DFT results

Calculations on Mn7Ge3 (I4/mmm) with r²SCAN+rVV10 yield a magnetic moment of 0.00 μB per atom.
Calculations on the niobium copper gold arsenide NbCuAu3As3 (C2/m) with r²SCAN+rVV10 yield a magnetic moment of 0.00 μB per atom.